Calculated properties

1. 4H-carborundum, N interstitial (N_{i}), 4H polytype, charge 0, spin 1/2, about Cs symmetry, nucleus: Si with 4 C at 1.87 to 1.89 Å, 3.09 Å from the atom with the most spin: PBEsol on HSE06 geometries (remark: the isotropic part lacks core polarization) A_iso(²⁹Si) -10.5 MHz, A_dip(²⁹Si) (A∥ = A_iso + 2A_dip) -0.67 MHz